DFT results

Task: estimate the WC result for tetragonal lithium indium oxide.
Answer: conduction-band effective mass 0.29 mₑ

Task: estimate the PBE result for rock salt calcium selenide (ε_[001] = +1.5%, uniaxial) (remark: doubtful).
Answer: conduction-band effective mass 0.40 mₑ

Task: estimate the PBEsol result for SiGe3O8 in Immm.
Answer: conduction-band effective mass 0.28 mₑ

Q: What does LDA give for tetragonal AlInSb2 in P-4m2, #115?
A: The conduction-band effective mass is 0.03 mₑ.

Q: What does LDA give for hexagonal AuScO2 in P6_3/mmc, #194 (remark: doubtful)?
A: The conduction-band effective mass is 0.73 mₑ.

Q: What does LDA give for Cu3AlGa2O6 in C2/m?
A: The conduction-band effective mass is 0.57 mₑ.

Q: What does PBEsol+SOC give for antifluorite sodium selenide (at p = 2 GPa)?
A: The conduction-band effective mass is 0.23 mₑ.

Task: estimate the PBEsol+D3 result for antifluorite Rb2Te in Fm-3m.
Answer: conduction-band effective mass 0.28 mₑ

Q: What does PBEsol give for antifluorite potassium telluride?
A: The conduction-band effective mass is 0.29 mₑ.

Task: estimate the mBJ result for trigonal BAlP2 in P3m1, #156.
Answer: conduction-band effective mass 0.32 mₑ

Task: estimate the PBEsol result for tetragonal PbHCl in P4/nmm, #129 (at the lattice parameters of PbFCl).
Answer: conduction-band effective mass 0.27 mₑ

Task: estimate the PW91 result for PbCdSe2 in R-3m.
Answer: conduction-band effective mass 0.19 mₑ

Q: What does LDA give for monoclinic Al2GaAsSb2 in Cm, #8?
A: The conduction-band effective mass is 0.18 mₑ.

Q: What does PBE give for tetragonal ZnCa2N2 in I4/mmm, #139 (biaxially strained by -0.8% in the (001) plane)?
A: The conduction-band effective mass is 1.26 mₑ.

Task: estimate the LDA result for cubic copper(I) chloride in F-43m, #216 (at the lattice parameters of CuBr).
Answer: conduction-band effective mass 0.16 mₑ
When unstrained CuCl (F-43m) is measured, the electron mass is 0.43 m_e.

Task: estimate the PBE result for 3C-silicon carbide (biaxially strained by +4.5% in the (110) plane).
Answer: conduction-band effective mass 0.30 mₑ
Experimentally, unstrained SiC (zincblende, F-43m) has an electron mass of 0.31 m_e.

Task: estimate the r²SCAN result for tetragonal CuNa2KO2 in I4mm, #107 (at p = 12 GPa) (remark: doubtful).
Answer: conduction-band effective mass 0.89 mₑ

Q: What does MS2 give for cubic zinc telluride?
A: The conduction-band effective mass is 0.10 mₑ.
Measurements on it find an electron mass of 0.12 m_e (cubic (Td), single crystal).

Q: What does LDA give for rock salt barium selenide in Fm-3m, #225?
A: The conduction-band effective mass is 0.39 mₑ.

Q: What does RPBE give for tetragonal Al2AsSb in P-4m2, #115 (at p = 2 GPa)?
A: The conduction-band effective mass is 0.17 mₑ.

Q: What does r²SCAN give for cristobalite-type boron phosphate?
A: The conduction-band effective mass is 0.56 mₑ.

Task: estimate the PBE result for rhombohedral InScN2 in R-3m, #166 (shear strain of +1.8% between the [0001] and [1-100] directions).
Answer: conduction-band effective mass 0.70 mₑ

Q: What does revPBE give for CaZn2As2 in P-3m1 (on the lattice of CaZn2P2)?
A: The conduction-band effective mass is 0.31 mₑ.

Task: estimate the PBEsol result for trigonal AlSrGeH in P3m1, #156 (biaxially strained by -1% in the (0001) plane).
Answer: conduction-band effective mass 0.23 mₑ

Task: estimate the r²SCAN result for anatase titanium dioxide (+2% biaxial strain in (001), no Poisson relaxation).
Answer: conduction-band effective mass 0.66 mₑ
In the lab, unstrained TiO2 (anatase, I41/amd) shows an electron mass of 1 m_e (single crystal).

Task: estimate the PBE result for rhombohedral NaO3Br in R3m, #160.
Answer: conduction-band effective mass 0.64 mₑ

Task: estimate the PBEsol result for wurtzite ZnO in P63mc (+2% biaxial strain in the (0001) plane, other dimensions held).
Answer: conduction-band effective mass 0.13 mₑ
Experimentally, unstrained ZnO (wurtzite, P63mc) has an electron mass of 0.28 m_e (isotropic).

Q: What does PBE give for cubic Al2RuTi in F-43m, #216?
A: The conduction-band effective mass is 0.42 mₑ.

Task: estimate the PBE result for CaCdC2O6 in R-3.
Answer: conduction-band effective mass 0.86 mₑ

Task: estimate the SCAN result for rhombohedral GeSiC2 in R3m, #160 (biaxially strained by +2.4% in the (0001) plane).
Answer: conduction-band effective mass 0.34 mₑ

Q: What does PBEsol give for rock salt barium sulfide in Fm-3m, #225 (+2% biaxial strain in (001), no Poisson relaxation) (remark: doubtful)?
A: The conduction-band effective mass is 0.43 mₑ.

Task: estimate the PBEsol result for monoclinic InScSi2O7 in C2, #5.
Answer: conduction-band effective mass 0.52 mₑ